1. diamond cubic Si (Fd-3m), Zn on Si's site, charge -1, spin 1/2, about Cs symmetry: DD-PBE0 on HSE06 geometries total spin population on the Si atoms 0.89 electrons, total spin population on the Zn atoms 0.11 electrons